DD-RSH-CAM gives a C dopant on a Ta site in orthorhombic Ta3N5 (8f Wyckoff site, 6 N neighbours, mean distance 2.09 Å) (remark: this method missed its lab check) a highest stable defect charge state of 3 e and a lowest stable defect charge state of -1 e. r2SCAN-D4//ωB97X-D3(BJ) predicts that gaseous InMe3(NHMe2) (name: (dimethylamine)trimethylindium) (remark: not checked against measurements; the ion is at best metastable; a dipole-bound anion wouldn't show in this basis) has an adiabatic electron affinity (anion is a weakly bound complex of fragments) of -0.21 eV. DD-PBE0 on HSE06 geometries predicts that a missing Si atom complexed with a F dopant on an O site in sinoite (Si2N2O) (charge -1, spin 1, about C1 symmetry, nucleus: Si with 1 O at 1.62 Å and 3 N at 1.69 to 1.74 Å, 3.41 Å from the atom with the most spin) has a Voronoi spin population of the atom of 0.004 electrons. r2SCAN+rVV10 gives wurtzite AlN doped with 50% Sc on the cation sites (film orientation (0001), 0% biaxial strain, single quasi-random Al24Sc24N48 supercell, mono-domain) (remark: not checked against measurements) a piezoelectric stress coefficient e33 of 3.94 C/m2, a piezoelectric stress coefficient e31 of -0.94 C/m2, a piezoelectric stress coefficient e15 of -0.12 C/m2 and an e31,f of -5.43 C/m2.